Simulation summary

Q: What does HSE06 give for a Si dangling bond (backed by three O) with added Br near the interface of SiO2 on Si0.75Ge0.25(001) strained to Si (distance from interface 2 into the amorphous SiO2: 3.6 Å) (remark: one site in one model; shallow levels aren't counted; a lower structure may be missing)?
A: The thermodynamically stable charge state for all Fermi levels in the Si0.75Ge0.25 gap is 0.00 e.